formula  space group  functional  result
Nb5Si2Sb  I4/mcm  r2SCAN meta-GGA  bare Drude plasma energy 4.12 eV; lowest principal unscreened plasma frequency 3.98 eV; lowest volume plasmon energy E<sub>p</sub> 19.75 eV; solar energy absorption of an opaque layer 42 %; visible light transmittance of a 10 nm film 26 %; hyperbolic bandwidth 0.00 eV
ScZrCu  Fmmm, no. 69  r2SCAN meta-GGA  imaginary part of the interband dielectric function at 0.5 eV 54; imaginary part of the interband dielectric function at 0.75 eV 71; imaginary part of the interband dielectric function at 1 eV 71; imaginary part of the interband dielectric function at 1.25 eV 51; imaginary part of the interband dielectric function at 1.5 eV 39; imaginary part of the interband dielectric function at 2 eV 20